Σ11 (441)/(-2-25)[1-10] asymmetric tilt grain boundary in rock-salt MgO | PBEsol (remark: from thin grains and few k-points, so it can be tenths of an eV off; the two grains' band edges are offset, which narrows the gap) | calculated forbidden gap: 2.25 eV
Ir (space group Fm-3m), free-standing [111] NW (diameter 0.44 nm), 7 atoms per period | r2SCAN (remark: magnetic here, unlike the bulk, perhaps spuriously; another spin state competes) | calculated energy gap: 0.15 eV [experimental value: undoped Ir (fcc, Fm-3m): band gap = 0 eV (a metal, no gap)]
the (112) twin boundary in monoclinic HfO2 | HSE06 (remark: from thin grains and few k-points, so it can be tenths of an eV off; the two grains' band edges are offset, which narrows the gap; a lower structure may exist) | calculated forbidden gap: 5.83 eV | highest filled level measured from the bulk valence band maximum: -0.03 eV | lowest unoccupied state relative to the bulk CB minimum: 0.15 eV
SiO2 (space group P3121), alpha-quartz form, loaded perpendicular to (0001), transverse cell dimensions held constant | HSE06 on r²SCAN geometries (remark: on a coarse k-mesh that may miss the band edges) | band gap at the r2SCAN maximum stress: 2.27 eV